Compound  Symmetry  System  Theory  Remark  Result
trigonal Pt₃S₃Se₂Te  P3m1  -  HSE06+D3(BJ)  doubtful: it relaxed to a cell whose proportions differ from the given one's by over 8%  DOS near EF (about ±0.4 eV) 0.179 states/eV per atom
tetragonal Nb₂Si₂Ti (100)  P4/mbm  10.0 Å film  PBEsol  -  work function Φ 4.14 eV